{"compound": "YTi2Fe9", "space_group": "R-3m", "method": "DFT (r2SCAN)", "volume [Å³ per atom]": 13.9}
{"compound": "orthorhombic PuRuB₂", "space_group": "Pnma, no. 62", "method": "DFT (r2SCAN)", "volume [Å³ per atom]": 12.5}
{"compound": "orthorhombic Nb₈Mo₇AsO₃₂", "space_group": "Fmm2, no. 42", "method": "r²SCAN+U", "volume [Å³ per atom]": 12.1}
{"compound": "monoclinic SrWN₃", "space_group": "P2₁/c, no. 14", "method": "r²SCAN+rVV10", "volume [Å³ per atom]": 16.9}